First-principles data

monoclinic Al2Cu2Se3Te (C2) was studied in PBE, where its formation enthalpy equals -0.5 eV atom⁻¹. Within r2SCAN, orthorhombic CaSrAsI (Pmm2) (+0.5% biaxial strain in the (001) plane) is found to have a hole effective mass (harmonic mean over directions) of 0.898 m0.